Simulation summary

Task: estimate the LDA result for rock salt NaCl [Fm-3m, cubic].
Answer: mean electron mass 0.37 m_e

Q: What does r²SCAN give for ordered NaIn0.5Ga0.5S2 [Amm2, orthorhombic]?
A: The mean electron mass is 0.26 m_e.

Task: estimate the r²SCAN result for ZnMn2TiO6 [R3, rhombohedral] (-0.75% (0001) biaxial strain).
Answer: mean electron mass 2.12 m_e

Q: What does PBEsol give for Cs2InSb [P21/m, monoclinic] (ε_[010] = -1%, uniaxial) (remark: doubtful: the gap is so narrow that the bands may be inverted)?
A: The mean electron mass is 0.52 m_e.

Q: What does HSE06 give for ordered MgS0.125Se0.875 [P3m1, trigonal] ((0001) plane strained biaxially by -4.5%, remaining dimensions unchanged)?
A: The mean electron mass is 0.22 m_e.

Task: estimate the sX-LDA result for InNF [C2/m, monoclinic] (remark: doubtful: it relaxed to a cell whose proportions differ from the given one's by over 8%).
Answer: mean electron mass 0.52 m_e

Q: What does r²SCAN give for SbGa3Se4Te2 [Cm, monoclinic]?
A: The mean electron mass is 0.57 m_e.

Task: estimate the mTASK result for ordered Ga0.2Al0.8P [I-4m2, tetragonal] (lattice fixed to that of GaAl4As5).
Answer: mean electron mass 0.33 m_e